Computed values

Crystal, Space group, Method, Remark, Mean Hf-site bond distance (CN = 6) [Å]
HfPtSe4, P2/m, PBE+D3(BJ), -, 2.662
orthorhombic HfGe₂SiO₈, "Pmmm, no. 47", PBE, doubtful, 2.038
monoclinic Hf₄Cr₃N₇, "C2/m, no. 12", PBEsol, -, 2.192
monoclinic HfSi₃O₈, "P2/m, no. 10", PBE, -, 2.053
monoclinic Hf₃Nb₂Cr₃N₈, "Pm, no. 6", PBEsol, -, 2.199
monoclinic TiHfSe₂Te₂, "Pm, no. 6", PBE+D3(BJ), -, 2.747
monoclinic Hf₃SiO₈, "P2/m, no. 10", PBE, -, 2.090
monoclinic HfMoS₄, "Pm, no. 6", PBE+D3(BJ), -, 2.527
monoclinic HfTiRu₂O₈, "P2/m, no. 10", PBEsol, -, 2.060
Mg4HfSiO8, C2/m, PBE, doubtful, 2.077
monoclinic Hf₃GeO₈, "Cm, no. 8", PBEsol, -, 2.063
monoclinic HfMoS₃, "P2₁/m, no. 11", PBEsol, -, 2.533
monoclinic TaHfTe₄, "P2/m, no. 10", PBE+D3(BJ), -, 2.846
monoclinic HfPtP₂Cl₂, "P2/m, no. 10", r²SCAN, -, 2.615
hexagonal HfTiN₂, "P6̄m2, no. 187", r²SCAN, doubtful, 2.221
monoclinic ZnHfSi₂O₇, "C2, no. 5", PBEsol, -, 2.076